{"compound": "titanium trialuminide (TiAl3)", "space_group": "I4/mmm", "system": "rhenium-on-titanium substitution (site 1 of 2), doped with 25% rhenium", "method": "LDA (VWN)", "density of states within about 0.4 eV of the Fermi level [states/eV per atom]": 0.466}
{"compound": "Ba2MgGa7", "space_group": "P-4m2", "method": "PBEsol", "density of states within about 0.4 eV of the Fermi level [states/eV per atom]": 0.302}
{"compound": "NbMo3Al2C2", "space_group": "P3m1", "system": "neutral missing carbon atom (next to 6 Mo), 32-atom supercell", "method": "revTPSS", "density of states within about 0.4 eV of the Fermi level [states/eV per atom]": 0.460}
{"compound": "Ba2Pd3AuIn4", "space_group": "C222", "method": "PBEsol", "density of states within about 0.4 eV of the Fermi level [states/eV per atom]": 0.568}
{"compound": "Sr2Au4ZnSi3", "space_group": "C222", "system": "Al substituting for Si (5-fold site), 1 in 9", "method": "PBEsol", "density of states within about 0.4 eV of the Fermi level [states/eV per atom]": 0.390}
{"compound": "La2Ir3Ga", "space_group": "R-3m", "system": "neutral gallium on the iridium site, 24-atom supercell", "method": "r2SCAN+D3(BJ)-ATM+SOC", "density of states within about 0.4 eV of the Fermi level [states/eV per atom]": 0.534}
{"compound": "V2WSi5Ge", "space_group": "C2", "method": "r2SCAN", "density of states within about 0.4 eV of the Fermi level [states/eV per atom]": 0.389, "energy of mixing from V2WSi6 and V2WGe6 in the C222 structure [meV/atom]": 20.78}
{"compound": "W4Mo3", "space_group": "C2/m", "method": "r2SCAN", "density of states within about 0.4 eV of the Fermi level [states/eV per atom]": 0.497}
{"compound": "Fe3CoPtNi3", "space_group": "P4mm", "system": "palladium-on-nickel substitution (next to 4 Fe, 4 Ni and 4 Pt), 1 out of 12", "method": "r2SCAN", "density of states within about 0.4 eV of the Fermi level [states/eV per atom]": 0.736, "spin polarisation near the Fermi level [%]": -56.29, "net spin moment of the cell [μB]": 50.6, "largest spin moment on one atom [μB]": 3.068}
{"compound": "Pd3Sb2S2", "space_group": "I213", "system": "neutral Sb vacancy, 28-atom cell", "method": "PBEsol", "density of states within about 0.4 eV of the Fermi level [states/eV per atom]": 0.331}
{"compound": "Sc2Pt11AuIn2", "space_group": "I4/mmm", "method": "AM05", "density of states within about 0.4 eV of the Fermi level [states/eV per atom]": 0.557}
{"compound": "Ba2PdCuAl6", "space_group": "R-3m", "system": "neutral aluminum on the copper site, 40-atom supercell", "method": "PBEsol", "density of states within about 0.4 eV of the Fermi level [states/eV per atom]": 0.331}
{"compound": "In5Ga2As2Sb5", "space_group": "Cm", "system": "magnesium-on-indium substitution (site 3 of 5), 1 out of 15", "method": "r2SCAN", "density of states within about 0.4 eV of the Fermi level [states/eV per atom]": 0.134}
{"compound": "Ti3Ta4NbC4", "space_group": "P3m1", "method": "r2SCAN", "density of states within about 0.4 eV of the Fermi level [states/eV per atom]": 0.598}
{"compound": "Ca2MgGa3Al4", "space_group": "P-4m2", "system": "neutral aluminum on the calcium site, 30-atom supercell", "method": "PBEsol", "density of states within about 0.4 eV of the Fermi level [states/eV per atom]": 0.313}
{"compound": "PdSnTe4", "space_group": "P2/m", "system": "neutral Sn-on-Te antisite (7-fold site), 24-atom cell", "method": "MS0", "density of states within about 0.4 eV of the Fermi level [states/eV per atom]": 0.449}
{"compound": "MgSc2CSb", "space_group": "P2/m", "method": "HSE06", "density of states within about 0.4 eV of the Fermi level [states/eV per atom]": 0.324}
{"compound": "Ca2Rh3P", "space_group": "R-3m", "method": "SCAN+rVV10", "density of states within about 0.4 eV of the Fermi level [states/eV per atom]": 0.470}
{"compound": "Ba2Nb5O9", "space_group": "P4/mmm", "system": "lanthanum-on-barium substitution, 1 out of 4", "method": "SOGGA", "density of states within about 0.4 eV of the Fermi level [states/eV per atom]": 0.254}
{"compound": "HfWSi", "space_group": "Pnma", "system": "gold-on-hafnium substitution, 1 out of 8", "method": "HISS", "density of states within about 0.4 eV of the Fermi level [states/eV per atom]": 0.240}
{"compound": "Pd2Ag2Al", "space_group": "I4/mmm", "system": "neutral missing palladium atom, 25-atom supercell", "method": "r2SCAN", "density of states within about 0.4 eV of the Fermi level [states/eV per atom]": 0.269}
{"compound": "V2TaNb2C5", "space_group": "C2/m", "system": "neutral missing carbon atom (next to 2 Nb and 4 V), 30-atom supercell", "method": "HSE06", "density of states within about 0.4 eV of the Fermi level [states/eV per atom]": 0.351}
{"compound": "ordered TiSi0.5Ge0.5", "space_group": "Pmmm", "method": "LDA", "density of states within about 0.4 eV of the Fermi level [states/eV per atom]": 0.655}
{"compound": "CrNi3Te4", "space_group": "P-43m", "system": "neutral B interstitial, 32-atom cell", "method": "BEEF-vdW", "density of states within about 0.4 eV of the Fermi level [states/eV per atom]": 0.674, "spin polarisation near the Fermi level [%]": -2.05, "net spin moment of the cell [μB]": 0.161, "largest spin moment on one atom [μB]": 1.116}